dissociative attachment process e + MoO₂FCl → O + MoOFCl⁻ in the gas phase by CCSD(T)//ωB97X-D3(BJ) (remark: not checked against measurements; some of this molecule's thresholds have a large triples correction) -> thermochemical threshold at 0 K 4.34 eV